Compound	Case	Theory	Remark	log10 of the reactive sticking probability at 300 °C, assuming no blocking by the layer
formation of CH3CHI* and H* from CH3CH2I* on the Mo(110) slab with EtCp preadsorbed at a surface density of 2.3 nm⁻²	1.75 nm² cell	harmonic transition-state theory on optB88-vdW//rev-vdW-DF2	the same calculation in rev-vdW-DF2 missed its lab check on clean surfaces' barriers; any barrier to entering the layer is left out; may be too fast, as any rise to the separated fragments isn't counted; a reactant or product has no intact minimum; further bonds break past the saddle	-6.0
reaction Rh(acac)(cod)* → Rh(cyclo[CCH2CH2CHCHCH2CH2CH])(acac)* + H* on Rh(211) precovered with 7.3 CO per nm²	1.78 nm² cell, acac: acetylacetonate, cod: 1,5-cyclooctadiene	harmonic transition-state theory on RPBE//rev-vdW-DF2	may be too fast, as any rise to the separated fragments isn't counted	-35.3
the reaction Ru(chd)(CO)3* → Ru(CO)3* + chd* on Ru(10-15) precovered with 5.9 CO per nm²	1.69 nm² cell, chd: 1,3-cyclohexadiene	harmonic transition-state theory on RPBE//rev-vdW-DF2	the barrier may be far too high, as the path may not begin at the reactant's lowest pose; any barrier to entering the layer is left out; may be too fast, as any rise to the separated fragments isn't counted; DFT didn't follow the whole path	-19.9
reaction Ir(EtCp)(chd)* → Ir(cyclo[CH2CHCHCHCHCH])(EtCp)* + H* on Ir(211) precovered with 7.7 NH per nm²	1.82 nm² cell, chd: 1,3-cyclohexadiene	harmonic transition-state theory on r²SCAN+rVV10//rev-vdW-DF2	the same calculation in rev-vdW-DF2 missed its lab check on clean surfaces' barriers; may be too fast, as any rise to the separated fragments isn't counted	0.0